DFT results

ZrO2(-111) (monoclinic, fluorinated surface, 18.0 F/nm²), reaction ZrH* + F* + H2(g) → ZrH2* + HF(g) at a top Zr atom (originally bonded to already come out onto the surface, 6.4 Å from its site, and has 6 F), on a reconstructed surface, cell area 1.33 nm² / HSE06-D3(BJ)//r2SCAN+rVV10 (remark: not checked against measurements; includes a rearrangement of the surface; the surface has many rebuilt forms, and lower ones may exist; the surface is metastable, as it has a lower form) / ΔE_rxn for the ligand-uptake step 1.60 eV
elemental silicon (Si) [Fd-3m], tantalum interstitial at the 90° Shockley partial, Burgers vector 1/6⟨112⟩, line along ⟨110⟩, glide plane (111), core structure: glide set, with the double-period reconstruction, one defect per 15.4 Å of line / HSE06 on r2SCAN geometries (remark: the same calculation in r2SCAN missed its lab check) / segregation energy to the dislocation with EF at VBM + 0.09 eV, sign chosen so that positive means attraction 0.49 eV / segregation energy to the dislocation with EF at VBM + 0.97 eV, sign chosen so that positive means attraction 0.86 eV
scission of surface-bound CCN into surface-bound CN and a carbon adatom on Ir(111) / optB88-vdW//rev-vdW-DF2 (remark: the same calculation in rev-vdW-DF2 missed its lab check) / activation energy from the adsorbed reactant 1.28 eV
a-InGaZnO4 (low density, 5.24 g/cc), Zn atom (bonded to 4 O; to 5 O without the defect; 2.38 Å from the defect) at an O vacancy (charge +2; the missing O was bonded to 1 In, 1 Ga and 2 Zn; nearest metals In at 2.3 Å, Zn at 2.4 Å, Zn at 2.5 Å, Ga at 2.8 Å and Zn at 3.4 Å) / LAK on r2SCAN geometries (remark: such values missed their lab check; a learned potential made the glass) / C_Q(⁶⁷Zn) 10.7 MHz